{"compound": "K3Fe2Co10As36", "space_group": "P-3", "method": "PBEsol", "calculated band gap [eV]": 0.00}
{"compound": "GeSi7", "space_group": "R-3m", "method": "r2SCAN", "calculated band gap [eV]": 0.72}
{"compound": "HfPd2", "space_group": "P6_222", "method": "HSE06", "calculated band gap [eV]": 0.00}
{"compound": "Ba5As3", "space_group": "P6_3/mcm", "method": "HSE06", "calculated band gap [eV]": 0.34}